Crystal & Symmetry & Case & Theory & Remark & Isotropic ¹¹B hyperfine coupling constant [MHz] & A$_{dip}$(¹¹B) (A∥ = A$_{iso}$ + 2A_dip) [MHz] \\
\hline
h-BN & P6$_3$/mmc, no. 194 & complex formed by a N antisite on the B site and a H interstitial defect (N$_{B}$–H$_{i}$), at the measured lattice, charge 0, spin 1/2, about Cs symmetry, nucleus: B with 3 N at 1.43 to 1.44 Å, 2.44 Å from the atom with the most spin, mean of 2 alike & r2SCAN on HSE06 geometries & in a test radical the isotropic part was over 25% off the all-electron value & 13.8 & 2.87 \\